An O atom (bonded to 2 In, 1 Ga and 1 Zn; to 3 In and 1 Zn without the defect; 3.62 Å from the defect) at interstitial H (charge +1; as a hydroxyl; nearest metals Ga at 2.4 Å, In at 2.6 Å, Zn at 2.9 Å, In at 3.1 Å and In at 3.2 Å) in amorphous oxide with a metal composition of In:Ga:Zn = 5:1:6 was studied in r²SCAN (remark: not checked against measurements; a learned potential made the glass; without the cell's charged background, about 0.2 eV higher per unit of positive charge; with the core hole its sign may differ), where its O 1s binding energy shift in the initial-state approximation, relative to the O mean in the pristine film equals 0.10 eV and its ΔEB(O 1s, initial state) with respect to the same site in the defect-free cell equals 0.08 eV.

Within r²SCAN, an O atom (bonded to 1 In and 2 Ga; 3.92 Å from the defect) at interstitial H (charge +1; as a hydroxyl; nearest metals In at 2.4 Å, In at 2.4 Å, In at 3.0 Å, Ga at 3.1 Å and Ga at 3.1 Å) in amorphous In-Ga oxide (In:Ga = 2:1) (remark: not checked against measurements; a learned potential made the glass; without the cell's charged background, about 0.2 eV higher per unit of positive charge; with the core hole its sign may differ) is found to have an O 1s binding energy shift in the initial-state approximation, relative to the O mean in the pristine film of 0.15 eV and a ΔEB(O 1s, initial state) with respect to the same site in the defect-free cell of 0.28 eV.

Within r²SCAN, an O atom (bonded to 1 In and 3 Zn; 2.54 Å from the defect) at an O vacancy holding one H (charge -1; as H on metal; the missing O was bonded to 1 In and 3 Zn; nearest metals Zn at 1.7 Å, Zn at 1.9 Å, In at 2.1 Å, Zn at 2.6 Å and Zn at 2.9 Å) in In-Zn-O in the amorphous phase (In:Zn at. ratio 1:5) (remark: not checked against measurements; a learned potential made the glass; it may ionize in a larger cell; metals trap two of the electrons, and in HSE06 such forms are almost never as stable as charge +1; without the cell's charged background, about 0.2 eV higher per unit of positive charge; with the core hole its sign may differ) is found to have an O 1s binding energy shift in the initial-state approximation, relative to the O mean in the pristine film of -0.12 eV and a ΔEB(O 1s, initial state) with respect to the same site in the defect-free cell of -0.08 eV.

An O atom (bonded to 2 In and 1 Ga; 2.68 Å from the defect) at interstitial H (charge +1; as a hydroxyl; nearest metals In at 2.7 Å, In at 2.8 Å, In at 3.0 Å, Ga at 3.2 Å and Ga at 3.3 Å) in amorphous InGaZnO4 of low density (5.53 g/cm³) was studied in r²SCAN (remark: not checked against measurements; a learned potential made the glass; includes a lasting rearrangement of the glass; without the cell's charged background, about 0.2 eV higher per unit of positive charge; with the core hole its sign may differ), where its O 1s binding energy shift in the initial-state approximation, relative to the O mean in the pristine film equals 0.01 eV and its ΔEB(O 1s, initial state) with respect to the same site in the defect-free cell equals 0.05 eV.

Within r²SCAN, an O atom (bonded to 1 In and 2 Ga; 3.14 Å from the defect) at interstitial H (charge +1; as a hydroxyl; nearest metals Ga at 2.2 Å, Ga at 2.4 Å, Ga at 2.5 Å, In at 2.9 Å and Ga at 3.3 Å) in In-Ga-O in the amorphous phase (In:Ga at. ratio 1:2) (remark: not checked against measurements; a learned potential made the glass; without the cell's charged background, about 0.2 eV higher per unit of positive charge; with the core hole its sign may differ) is found to have an O 1s binding energy shift in the initial-state approximation, relative to the O mean in the pristine film of 0.30 eV and a ΔEB(O 1s, initial state) with respect to the same site in the defect-free cell of 0.34 eV.

Within r²SCAN, an O atom (bonded to 4 In; to 3 In without the defect; 3.20 Å from the defect) at an O vacancy (charge +2; the missing O was bonded to 2 In and 1 Ga; nearest metals In at 1.9 Å, In at 2.3 Å, Ga at 2.6 Å, Ga at 3.1 Å and In at 3.2 Å) in In-Ga-O in the amorphous phase (In:Ga at. ratio 1:1) (remark: not checked against measurements; a learned potential made the glass; without the cell's charged background, about 0.2 eV higher per unit of positive charge; with the core hole its sign may differ) is found to have an O 1s binding energy shift in the initial-state approximation, relative to the O mean in the pristine film of 0.11 eV and a ΔEB(O 1s, initial state) with respect to the same site in the defect-free cell of 0.40 eV.

An O atom (bonded to 1 Ga and 3 Zn; 3.42 Å from the defect) at interstitial H (charge +1; as a hydroxyl; nearest metals Zn at 2.4 Å, Zn at 2.4 Å, Zn at 2.5 Å, Ga at 2.6 Å and Zn at 2.6 Å) in amorphous oxide with a metal composition of In:Ga:Zn = 1:3:6 was studied in r²SCAN (remark: not checked against measurements; a learned potential made the glass; without the cell's charged background, about 0.2 eV higher per unit of positive charge; with the core hole its sign may differ), where its O 1s binding energy shift in the initial-state approximation, relative to the O mean in the pristine film equals 0.30 eV and its ΔEB(O 1s, initial state) with respect to the same site in the defect-free cell equals -0.15 eV.

Within r²SCAN, an O atom (bonded to 2 Ga and 1 Zn; 3.32 Å from the defect) at an O vacancy holding two H (charge 0; as two H on metals; the missing O was bonded to 3 Ga; nearest metals Ga at 1.7 Å, Ga at 1.9 Å, Ga at 2.1 Å, Zn at 2.9 Å and Ga at 3.0 Å) in Ga-Zn-O in the amorphous phase (Ga:Zn at. ratio 5:1) (remark: not checked against measurements; a learned potential made the glass; with the core hole its sign may differ) is found to have an O 1s binding energy shift in the initial-state approximation, relative to the O mean in the pristine film of 0.39 eV and a ΔEB(O 1s, initial state) with respect to the same site in the defect-free cell of -0.08 eV.

An O atom (bonded to 4 In; 3.95 Å from the defect) at an O vacancy holding one H (charge +1; as H on metal; the missing O was bonded to 3 In; nearest metals In at 1.9 Å, In at 2.0 Å, In at 2.1 Å, In at 3.6 Å and In at 3.7 Å) in amorphous In-Zn oxide (In:Zn = 5:1) was studied in r²SCAN (remark: not checked against measurements; a learned potential made the glass; without the cell's charged background, about 0.2 eV higher per unit of positive charge; with the core hole its sign may differ), where its O 1s binding energy shift in the initial-state approximation, relative to the O mean in the pristine film equals 0.10 eV and its ΔEB(O 1s, initial state) with respect to the same site in the defect-free cell equals 0.09 eV.

An O atom (bonded to 2 Ga and 1 Zn; 2.90 Å from the defect) at an O vacancy holding two H (charge +2; as one H on metal and a hydroxyl; the missing O was bonded to 2 Ga and 1 Zn; nearest metals Ga at 1.7 Å, Zn at 2.0 Å, Ga at 2.5 Å, Zn at 2.9 Å and Ga at 3.1 Å) in amorphous Ga-Zn oxide (Ga:Zn = 2:1) was studied in r²SCAN (remark: not checked against measurements; a learned potential made the glass; includes a lasting rearrangement of the glass; without the cell's charged background, about 0.2 eV higher per unit of positive charge; with the core hole its sign may differ), where its O 1s binding energy shift in the initial-state approximation, relative to the O mean in the pristine film equals -0.02 eV and its ΔEB(O 1s, initial state) with respect to the same site in the defect-free cell equals -0.05 eV.

An O atom (bonded to 1 In, 1 Ga and 2 Zn; 3.02 Å from the defect) at an O vacancy (charge +2; the missing O was bonded to 2 In and 1 Zn; nearest metals In at 2.3 Å, In at 2.5 Å, Zn at 2.8 Å, Ga at 2.9 Å and Ga at 3.0 Å) in amorphous oxide with a metal composition of In:Ga:Zn = 2:1:3 was studied in r²SCAN (remark: not checked against measurements; a learned potential made the glass; without the cell's charged background, about 0.2 eV higher per unit of positive charge; with the core hole its sign may differ), where its O 1s binding energy shift in the initial-state approximation, relative to the O mean in the pristine film equals 0.31 eV and its ΔEB(O 1s, initial state) with respect to the same site in the defect-free cell equals 0.21 eV.

Within r²SCAN, an O atom (of a hydroxyl; neighbours Ga at 1.88 Å (which has 4 O), In at 2.10 Å (6 O); H at 0.974 Å; 0.97 Å from the defect) at interstitial H (charge -1; as a hydroxyl; nearest metals Ga at 2.5 Å, Ga at 2.6 Å, In at 2.8 Å, Ga at 2.8 Å and Ga at 3.6 Å) in amorphous In-Ga-Zn oxide (In:Ga:Zn = 1:4:1) (remark: not checked against measurements; a learned potential made the glass; metals trap two of the electrons, and in HSE06 such forms are almost never as stable as charge +1; without the cell's charged background, about 0.2 eV higher per unit of positive charge; with the core hole its sign may differ) is found to have an O 1s binding energy shift in the initial-state approximation, relative to the O mean in the pristine film of 0.31 eV and a ΔEB(O 1s, initial state) with respect to the same site in the defect-free cell of 0.54 eV.

Within r²SCAN, an O atom (bonded to 2 Ga and 1 Zn; 3.28 Å from the defect) (the lower in shift of 2 such) at an O vacancy (charge +2; the missing O was bonded to 2 Ga and 1 Zn; nearest metals Ga at 2.0 Å, Ga at 2.4 Å, Zn at 2.7 Å, Ga at 3.5 Å and Ga at 3.7 Å) in amorphous Ga-Zn oxide (Ga:Zn = 1:1) (remark: not checked against measurements; a learned potential made the glass; without the cell's charged background, about 0.2 eV higher per unit of positive charge; with the core hole its sign may differ) is found to have an O 1s binding energy shift in the initial-state approximation, relative to the O mean in the pristine film of -0.04 eV and a ΔEB(O 1s, initial state) with respect to the same site in the defect-free cell of 0.01 eV.

Within r²SCAN, an O atom (bonded to 4 Zn; 3.02 Å from the defect) at interstitial H (charge -1; as H on metal; nearest metals Ga at 1.6 Å, Zn at 1.7 Å, Zn at 2.8 Å, Ga at 3.1 Å and Zn at 3.4 Å) in amorphous Ga-Zn oxide (Ga:Zn = 1:2) (remark: not checked against measurements; a learned potential made the glass; usually not the lowest form at this charge; includes a lasting rearrangement of the glass; without the cell's charged background, about 0.2 eV higher per unit of positive charge; with the core hole its sign may differ) is found to have an O 1s binding energy shift in the initial-state approximation, relative to the O mean in the pristine film of -0.32 eV and a ΔEB(O 1s, initial state) with respect to the same site in the defect-free cell of -0.12 eV.

An O atom (bonded to 4 Ga; 2.93 Å from the defect) at interstitial H (charge -1; as a hydroxyl; nearest metals Ga at 2.4 Å, Ga at 2.6 Å, Ga at 2.8 Å, Ga at 2.8 Å and Ga at 2.9 Å) in amorphous Ga2O3 was studied in r²SCAN (remark: not checked against measurements; a learned potential made the glass; metals trap two of the electrons; without the cell's charged background, about 0.2 eV higher per unit of positive charge; with the core hole its sign may differ), where its O 1s binding energy shift in the initial-state approximation, relative to the O mean in the pristine film equals 0.23 eV and its ΔEB(O 1s, initial state) with respect to the same site in the defect-free cell equals 0.20 eV.

An O atom (bonded to 4 Zn; 2.68 Å from the defect) at an O vacancy holding one H (charge +1; as H on metal; the missing O was bonded to 1 In and 3 Zn; nearest metals Zn at 1.7 Å, In at 1.9 Å, Zn at 2.2 Å, Zn at 2.7 Å and In at 3.3 Å) in amorphous In-Zn oxide (In:Zn = 1:2) was studied in r²SCAN (remark: not checked against measurements; a learned potential made the glass; without the cell's charged background, about 0.2 eV higher per unit of positive charge; with the core hole its sign may differ), where its O 1s binding energy shift in the initial-state approximation, relative to the O mean in the pristine film equals 0.18 eV and its ΔEB(O 1s, initial state) with respect to the same site in the defect-free cell equals -0.01 eV.